rev-vdW-DF2 predicts that HF adsorbed on Ir(100) (remark: this method missed its lab check on binding energies) has a Gibbs adsorption energy within the harmonic approximation at 200 °C and 10 Pa of 0.64 eV, a Gibbs adsorption energy within the harmonic approximation at 300 °C and 10 Pa of 0.80 eV and a Gibbs adsorption energy within the harmonic approximation at 400 °C and 10 Pa of 0.96 eV.

HSE06 ΔSCF on r²SCAN+rVV10 geometries gives an N atom (bonded to 2 C and Sn; one of 2 alike) of intact adsorbed Sn(NMe2)4 on bare monoclinic ZrO2(-111) (coverage 0.75 per nm²) (remark: its lab check passed, but had no case like this) a binding energy Eb of the nitrogen 1s level with respect to the vacuum level of the surface without adsorbates (calibrated to one measured line) of 402.34 eV.

r²SCAN predicts that antipolar orthorhombic (Pbca) ZrO2 with Al on 12.5% of the cation sites and compensating vacancies on 3.12% of the O sites, with the dopants filling adjacent cation planes in turn, normal to the polar phase's a axis (stress-free, Zr28Al4O62 cell) (remark: not checked against measurements) has a shortest axis of the pseudocubic unit cell of 5.034 angstrom, a second-longest pseudocubic lattice parameter of 5.078 angstrom and a pseudocubic long-axis length of 5.194 angstrom.

r²SCAN+rVV10 gives a bilayer of GaSe-type Ga2SeTe (Se-Ga-Ga-Te from the bottom) on ZrSe2 in AbC CaaC stacking (stacking sequence read from the bottom up, capital letters denote anions, lattice-matched by strain) (remark: not checked against measurements) an energy relative to AbC AbbA stacking of 82.32 meV per unit cell, a vdW gap d_vdW (atomic plane to atomic plane) of 3.820 angstrom and a potential step (top vacuum minus bottom vacuum) of 464.5 mV.

r²SCAN predicts that a nickel atom occupying a boron lattice site (NiB) in hexagonal TaB2 (P6/mmm) has a q_Bader(Ni) of -0.94 e, a μ(Ni) of 0 μ_B, a defect relaxation volume of 6.9 Å3 and a minimum Ni-B distance of 1.90 angstrom.

HSE06 gives a pair made of a silicon atom occupying an aluminum lattice site and a zinc atom occupying an aluminum lattice site (SiAl–ZnAl) in AlN (lowest-energy configuration for each charge state) (remark: not checked against measurements) a relaxation volume in charge state 0 of 0.2 Å3, a dE_f/dε for biaxial strain in the (001) plane, tension positive, q = 0 of 6 meV/%, a strain sensitivity of the defect formation energy under [100] uniaxial tensile stress, signed minimum over orientations (q = 0) of -6 meV/% and a highest slope of formation energy vs. tensile strain among defect orientations, uniaxial stress along [100], charge 0 of 6 meV/%.

binary-encounter-Bethe (BEB) theory on G0W0 levels//ωB97X-D3(BJ) gives gaseous Ir(chd) (name: (1,3-cyclohexadiene)iridium) (remark: not checked against measurements) a Maxwellian electron-impact ionization rate coefficient at Te = 2 eV of 2.4e-15 m³/s, a Maxwellian electron-impact ionization rate coefficient at Te = 3 eV of 1.2e-14 m³/s, a Maxwellian electron-impact ionization rate coefficient at Te = 5 eV of 5.2e-14 m³/s and a Maxwellian electron-impact ionization rate coefficient at Te = 10 eV of 2.1e-13 m³/s.

r²SCAN+rVV10 predicts that a 2-atom Re cluster on the bare GaN(10-10) surface (lowest-energy geometry found, no chemical reaction with the support) (remark: this method missed its lab check; rests on an intact structure that is metastable against reacting with the surface) has a cluster binding energy per atom vs. separated adatoms on the surface (positive = bound) of 1.23 eV, an adatom detachment energy (one atom, final state an isolated adatom) of 2.47 eV, an E_form per atom (vs. bulk metal) of 3.47 eV and a binding energy per atom relative to free atoms (positive = bound) of 4.49 eV.

HISS predicts that a pair made of an oxygen vacancy and an oxygen vacancy (VO–VO) in monoclinic HfO2 (P21/c) (4-fold Hf-coordinated O site (mean distance 2.20 Å) and 3-fold Hf-coordinated O site (mean distance 2.08 Å), total magnetic moment 1 μB for q = +1 and 0 μB for q = 0) (remark: the host also self-traps holes; such values missed their lab check) has a full width at half maximum of the emission band at 0 K for hole capture at charge 0 of 0.45 eV.

r²SCAN+rVV10 predicts that the etch step (*Ge)GeHF2 + H2O(g) → *GeH + GeHF2(OH)(g) (H2O breaking the last Ge-Ge back bond) on (111) surface of germanium with every outermost atom terminated by a single hydrogen atom (1.25 nm² slab model) (remark: its k-points omit Γ, so the gap may be too wide) has a lowest unoccupied eigenvalue of the reacted slab, referenced to the vacuum level, with no gas-phase products present of -3.20 eV.

r²SCAN+rVV10 gives Cl on an O dangling-bond site (one Si backbond) near the interface of a-SiO2 on a MoS2 monolayer (a-SiO2 side of interface 1, d = 0.5 Å) (remark: one site in one model; shallow levels aren't counted) a charge state stable throughout the bandgap of single-layer MoS2 of 0.00 e.

r²SCAN+rVV10 on rev-vdW-DF2 geometries predicts that an ordered monolayer of the sulfonic acid C6H6O3S (R-SO3H → RSO3* + ½ H2, R = phenyl) on clean Co(0001) (4.76 molecules/nm², 2 per cell) (remark: this kind of calculation missed its lab check; such changes were mostly too negative) has a work-function modification Δϕ due to the coating of -2.82 eV.